Simulation summary

formula & symmetry & method & Fermi-level DOS including spin-orbit effects [per eV per atom] \\
\hline
Hf$_{4}$ZnGeC$_{2}$ & P$\bar{6}$m2 & r2SCAN & 0.37 \\
CeAuZn & Pnma & r2SCAN & 0.59 \\
Pt5AgP & P4/mmm & r2SCAN & 0.75 \\
La4CoInBi & Cmcm & r2SCAN & 0.65 \\
Fe$_{4}$Sb$_{12}$Te & Im$\bar{3}$ & r2SCAN & 0.49 \\
Hf$_{4}$AuGa$_{3}$ & Pmm2 & r2SCAN & 0.65 \\
AgAu$_{14}$Al & P4/mmm & r2SCAN & 0.34 \\
CoRuTe$_{4}$ & P2$_{1}$/c & r2SCAN & 0.32 \\
Pd$_{6}$Au$_{5}$Al & Immm & r2SCAN & 0.28 \\
Sc$_{2}$AgAu & P4/mmm & r2SCAN & 0.68 \\
Na$_{3}$MnPu$_{2}$Te$_{6}$ & C2/m & r²SCAN+rVV10 & 0.46 \\
La4ZnTe3 & Cmmm & r²SCAN+rVV10 & 0.49 \\